Calculations on Sr2ZnMoO6 (I4/m) with r²SCAN+rVV10 yield a ρ of 5.85 g/cm³, a signed distance to the hull of all other phases (positive above) of -13 meV per atom and a cohesive energy per atom of 5.52 eV atom⁻¹. With DFT-r2SCAN, we obtain for Zn2InGaO5 (P63/mmc) a ρ of 6.22 g/cm³, a signed distance to the hull of all other phases (positive above) of 16 meV per atom and a cohesive energy per atom of 4.31 eV atom⁻¹. Calculations on AlB2-type GdB2 with DFT-r2SCAN yield a ρ of 7.96 g/cm³, a signed distance to the hull of all other phases (positive above) of 64 meV per atom, a cohesive energy per atom of 5.99 eV atom⁻¹ and a total density of states (TDOS) at EF of 0.42 per eV per atom. Experimentally, GdB2 (P6/mmm) has a density of 7.92 g/cm³ (hexagonal, theoretical density). Calculations on Pr3PdPt8 (R3m) with DFT-r2SCAN yield a ρ of 15.24 g/cm³, a signed distance to the hull of all other phases (positive above) of -1 meV per atom and a total density of states (TDOS) at EF of 0.71 per eV per atom. Calculations on orthorhombic Pd2Mg5La (Immm) with MS2 yield a ρ of 4.50 g/cm³ and a total density of states (TDOS) at EF of 0.59 per eV per atom. With DFT-r2SCAN, we obtain for MnRu5Al4 (P4/mmm) a ρ of 8.37 g/cm³, a signed distance to the hull of all other phases (positive above) of 25 meV per atom, a cohesive energy per atom of 5.51 eV atom⁻¹ and a total density of states (TDOS) at EF of 0.62 per eV per atom. With r²SCAN0, we obtain for cubic Ca26KO27 (Fm-3m) a ρ of 3.37 g/cm³ and a signed distance to the hull of all other phases (positive above) of 52 meV per atom. Calculations on Lu2GeTe (R-3m) with r²SCAN+rVV10 yield a ρ of 8.95 g/cm³, a signed distance to the hull of all other phases (positive above) of -42 meV per atom, a cohesive energy per atom of 5.21 eV atom⁻¹ and a total density of states (TDOS) at EF of 0.11 per eV per atom.